Computed values

We ran r2SCAN + one-dimensional multiphonon theory with HSE06 coupling on a W–vacancy defect pair (WHf–VHf) in monoclinic HfO2 (spin magnetic moments of 2 and 1 μB in charge states +2 and +1, respectively) (remark: the same atoms are lower as another defect; the pair isn't bound at some charges; the host also self-traps holes; from an extrapolated curve; such values missed their lab check badly, and real capture can be far faster) and found that its direct multiphonon hole capture cross-section at room temperature, charge state +1 is 2e-21 cm².

We ran RPBE + harmonic transition-state theory on rescaled r2SCAN geometries and vibrations on migration of the O interstitial in TaN (space group P-62m) (kick-out of N by O, fastest direction, within the (001) plane) (remark: not checked against measurements; a lower path may have been missed) and found that its common logarithm of the diffusion constant in m² s⁻¹ at 100 °C is -64.8, its common logarithm of the diffusion constant in m² s⁻¹ at 400 °C is -38.2, its common logarithm of the diffusion constant in m² s⁻¹ at 800 °C is -25.8, its apparent activation energy of the diffusion coefficient at 400 °C is 4.43 eV and its log10 of the diffusion pre-exponential factor D0 (m²/s) at 400 °C is -5.0.

When a free-standing 0.93 nm diameter [010] nanowire of Ru2Si (space group Pnma) (modeled as a periodic Ru14Si7 cell of 21 atoms) is calculated with PBEsol on rescaled r2SCAN geometries (remark: functionals differ widely on its moments), the density of states at the Fermi level is 0.758 states/(eV atom).

We ran LC-ωPBE-D3(BJ)/SMD//B3LYP-D4 on the aqueous oxidation of the Si-H bond of Si(OH)3-H by peracetic acid with HF (3 additional explicit waters, 1 M preassociated etchant, alternative (not the lowest) path, multistep oxidation) (remark: this method missed its lab check) and found that its Δ‡G at 25 °C (greatest increase from the reactants or any preceding local minimum) is 118.6 kJ mol⁻¹.

We ran PBEsol on rescaled r2SCAN geometries on F trapped at a vacancy in V (space group Im-3m) (F next to 5 V, including the vacancy's formation, F taken from HF with release of H2) (remark: not checked against measurements; run without spin, though r2SCAN would give the crystal moments) and found that its energy of solution ΔE_sol (ZPE not included) is 1.88 eV and its solution energy including r2SCAN zero-point energy is 1.83 eV.

We ran PBEsol on rescaled r2SCAN geometries on the N-N pair (interstitial N) in Mo (space group Im-3m) (108-site supercell, 3.07 Å apart, sharing 2 host neighbours, each N beside 6 Mo) (remark: not checked against measurements; the interaction reaches far, so further shells and periodic images may matter) and found that its pair binding energy (positive when binding is favorable) is 0.207 eV.

When Tc replacing Al (TcAl) in sapphire (Al2O3) (charge +3, spin 1/2, about C1 symmetry, nucleus: O with 3 Al at 1.92 to 2.10 Å and 1 Tc at 1.97 Å, 1.97 Å from the atom with the most spin) is calculated with DD-PBE0 on HSE06 geometries, the ¹⁷O isotropic hyperfine coupling constant is -5.35 MHz, the uniaxial hyperfine constant b of the oxygen-17 nucleus (A∥ = a + 2b) is -8.43 MHz, the ¹⁷O CQ is 3.60 MHz and the Voronoi spin population of the atom is 0.046 electrons.

We ran B3LYP-D4/C-PCM on the second transition state (TS2) on the pathway in which OH⁻ attacks SiF3-OSi(OH)3 (a cluster representing SiO2) in water and breaks its Si–O bond (no further explicit waters, etchant at 1 mol/L, associative path; at this point: Si-O breaks and H transfer) and found that its Si–O_LG distance (LG: leaving group) is 2.576 Å and its magnitude of the imaginary vibrational frequency is 172 cm-1.

When the reaction O-H* + Ta(OEt)5 → O-Ta(OEt)4* + EtOH (first ligand exchange) on hydroxylated α-cristobalite SiO2(101) (single silanols, 4.9 OH/nm²) (cell area 1.63 nm²) is calculated with HSE06-D3(BJ)//r2SCAN+rVV10 (remark: r2SCAN+rVV10 missed its lab check on barriers; the path ends above the lowest product, and the step's own rise may be far lower), the effective activation barrier E_eff (maximum height of any state above any preceding state, desorption included) is 1.01 eV.

When migration of the F interstitial in Ti5Si3 (space group P6_3/mcm) (along the [001] axis of maximum diffusivity) is calculated with r2SCAN + harmonic transition-state theory (remark: not checked against measurements), the common logarithm of the diffusion constant in m² s⁻¹ at 100 °C is -32.0, the common logarithm of the diffusion constant in m² s⁻¹ at 400 °C is -20.7, the common logarithm of the diffusion constant in m² s⁻¹ at 800 °C is -15.5, the apparent activation energy of the diffusion coefficient at 400 °C is 1.87 eV and the log10 of the diffusion pre-exponential factor D0 (m²/s) at 400 °C is -6.7.

When the reaction CH3CH2OH* → CH3CHOH* + H* on Ir(111) precovered with 1.9 (MeCp) per nm² (1.61 nm² cell) is calculated with RPBE//rev-vdW-DF2 (remark: not checked against measurements), the reaction energy relative to isolated adsorbed species, without coadsorbate interactions is 0.07 eV.

When the gas-phase dissociative electron attachment e⁻ + ScH(NEtMe)2 → Sc(NEtMe)2 + H⁻ is calculated with B2GP-PLYP-D3(BJ)//ωB97X-D3(BJ) (remark: not checked against measurements), the 0 K thermochemical threshold energy is 2.59 eV.

When a surface Ti atom (bonded to 5 O, and to I of the adsorbate; 0.8 Å below the adsorbate-free surface's top heavy atom; one of 2 alike) beside intact adsorbed SiH2I2 on pristine anatase TiO2(101) (θ = 0.86 nm⁻²) is calculated with r2SCAN on r2SCAN+rVV10 geometries (remark: at best metastable, as a reacted form is lower), the initial-state Bader charge of Ti (no core hole) is 2.25 e and the Bader charge of Ti with the core hole (hole charge included) is 2.05 e.

When a Co atom (bonded to 4 C and Co, and to N and Si of the surface) of intact adsorbed dicobalt hexacarbonyl tert-butylacetylene on bare β-Si3N4 (0001) surface (θ = 0.67 nm⁻²) is calculated with PBEsol ΔSCF on r2SCAN+rVV10 geometries (remark: not checked against measurements; the surface is metastable, as it has a lower form; partly dissociated, with a bond stretched by over 18%; at best metastable, as a reacted form is lower; a bond of the surface opens; less sure for a transition metal in a compound), the core-level Co 2p3/2 binding-energy shift (relative to Co bonded to 5 C and Co in gaseous CCTBA) is -1.56 eV.

When an isolated Mn atom adsorbed on graphene at +3% biaxial strain is calculated with r2SCAN+rVV10, the nearest-neighbor C distance at the saddle point of the minimum-barrier hop is 2.30 Å, the adatom z coordinate at the saddle point of the easiest hop, with the clean surface's topmost atom at z = 0 is 2.16 Å, the Bader charge at the saddle point of the lowest-barrier hop is 0.66 e and the magnitude of the adatom's Hirshfeld magnetic moment (spin only) at the easiest hop's transition state is 5.53 Bohr magnetons.

We ran harmonic transition-state theory on r2SCAN+rVV10//rev-vdW-DF2 on SiCl4* → SiCl3* + Cl* on F-precovered, Si-terminated tetragonal MoSi2(112) (14.5 F/nm²) (supercell area of 1.24 nm²) (remark: the same calculation in rev-vdW-DF2 missed its lab check on clean surfaces' barriers; the layer has a lower arrangement that the search missed; the saddle has no imaginary mode on a rigid slab; the surface itself rearranges; may include a further rebuilding of the surface; the saddle is mainly another motion than the bond's breaking; may be too fast, as any rise to the separated fragments isn't counted) and found that its log10 γ (reaction probability per gas-phase collision with the surface, no blocking by the layer, 300 °C) is -29.9.